Calculated properties

Calculations on bis(cyclopentadienyl)ruthenium adsorbed on amorphous SiO<sub>2</sub> surface with a Si-CH<sub>3</sub> density of 4.1 nm⁻² (10 Pa gas pressure, 1.45 nm² cell) with transition-state theory on HSE06-D3(BJ)//r2SCAN+rVV10 (remark: not checked against measurements; one patch of a glass that a learned potential made; the slab may have a lower form) yield a log10 of the equilibrium site occupancy (fraction of sites) by the intact molecule at 250 °C, neglecting reactions of -7.2.

With transition-state theory on HSE06-D3(BJ)//r2SCAN+rVV10, we obtain for the reaction [C2H5O]* + Ru(EtCp)2 → EtCp* + [C2H5O]Ru(EtCp) (Ru(EtCp)2 = bis(ethylcyclopentadienyl)ruthenium) at a full inhibitor layer of ethanol (bound by EtOH + OH* → C2H5O* + H2O; 3.4 per nm²) on native oxide of molybdenum, modeled as amorphous MoO<sub>3</sub> with 4.1 OH per nm² (10 Pa gas pressure, 1.46 nm² cell) (remark: not checked against measurements; from a constrained structure, not a true saddle; its electronic state is in doubt; one patch of a glass that a learned potential made; the products lie above the transition state; with estimated vibrations) a log10(net TOF / s⁻¹) at 250 °C, without competing reactions of -19.6.

Calculations on the reaction Y(MeCp)3 → Y(MeCp)2* + MeCp* (Y(MeCp)3 = tris(methylcyclopentadienyl)yttrium) at a full inhibitor layer of butanethiol (bound by BuSH → C4H9S* + ½ H2; 5.6 per nm²), less one molecule per cell, on clean TiN(100) surface (10 Pa gas pressure, 1.78 nm² cell) with transition-state theory on r2SCAN+rVV10 (remark: not checked against measurements; a surface atom is drawn up, over an unknown barrier; from a constrained structure, not a true saddle; its electronic state is in doubt; the final products' energy is unknown; the reference layer relaxed to a lower form; with estimated vibrations) yield a log10(net TOF / s⁻¹) at 150 °C, without competing reactions of -86.8, a log10(net TOF / s⁻¹) at 250 °C, without competing reactions of -70.7 and a log10(net TOF / s⁻¹) at 350 °C, without competing reactions of -59.7.

Calculations on MoCl5 adsorbed on a full inhibitor layer of (dimethylamino)trimethylsilane (bound by SiMe3(NMe2) → SiC5H14N* + ½ H2; 1.9 per nm²) on clean Cu(110) (simulation cell cross-section 1.08 nm²) with rev-vdW-DF2//r2SCAN+rVV10 (remark: not checked against measurements; the inhibitors move aside, over an unknown barrier) yield a molecular adsorption energy, E(surface + molecule) − E(surface) − E(molecule) of -2.68 eV.

With HSE06-D3(BJ)//r2SCAN+rVV10, we obtain for the reaction C8H18O3P* + H2O → OctPO3H2 + OH* at a full inhibitor layer of octylphosphonic acid (bound by OctPO3H2 + OH* → PC8H17O3* + H* + H2O; 5.0 per nm²) on amorphous HfO2 with 6.7 OH per nm² (1.19 nm² cell) (remark: r2SCAN+rVV10 missed its lab check on layers' densities and losses; one patch of a glass that a learned potential made; other bonds change too) an E(adsorbed products) − E(separated reactants) of 0.41 eV, an energy of the separated products relative to the separated reactants of 1.80 eV and a by-product desorption energy of 1.40 eV.

With transition-state theory on optB88-vdW//r2SCAN+rVV10, we obtain for the reaction Ru(tmm)(CO)3 → Ru(tmm)(CO)2* + CO (Ru(tmm)(CO)3 = tricarbonyl(trimethylenemethane)ruthenium) at a full inhibitor layer of (dimethylamino)trimethylsilane (bound by SiMe3(NMe2) + H* → SiC3H9* + C2H7N; 3.3 per nm²) on Si<sub>0.5</sub>Ge<sub>0.5</sub>(100) with Si–Ge dimers each carrying OH on the Si and H on the Ge, the OH alternating sides along the row (10 Pa gas pressure, 1.22 nm² cell) (remark: not checked against measurements; from a constrained structure, not a true saddle; one random arrangement of the alloy; with estimated vibrations) a log k (base 10, k in s⁻¹) for the surface reaction from the adsorbed state at 250 °C of -48.1.

Calculations on WCl5 adsorbed on a full inhibitor layer of aniline (bound by aniline → C6H6N* + ½ H2; 2.7 per nm²), less one molecule per cell, on clean W(110) (simulation cell cross-section 1.48 nm²) with r2SCAN+rVV10 yield a shortest distance from the molecule's Cl to the surface's W of 2.46 Å, a closest-contact distance r<sub>min</sub> from adsorbate W to surface W of 2.64 Å, a Δz of the precursor's W from the undisturbed layer's top heavy atom, positive above it of 0.0 Å and a q<sub>Bader</sub> of the adsorbed molecule of -1.84 e.

With r2SCAN+rVV10, we obtain for the reaction C4H7O2* + H2O → nPrCOOH + OH* at a full inhibitor layer of butanoic acid (bound by nPrCOOH → C4H7O2* + ½ H2; 6.3 per nm²) on clean Ru(0001) (simulation cell cross-section 1.57 nm²) (remark: the saddle may be that of another motion) a H–O separation at the saddle point for the bond that forms of 0.98 Å, a d<sub>TS</sub>(O–H) of the bond cleaved in the reaction of 2.88 Å, an O-Ru interatomic distance at the TS geometry (shorter of two bonds broken in the reaction) of 2.17 Å, an oxygen–ruthenium distance in the transition state for the longer of the two such bonds broken in the reaction of 2.18 Å, a lower bound on the imaginary frequency of the transition state of 115 cm-1 and a ZPE(TS) − ZPE(separated reactants) of 0.10 eV.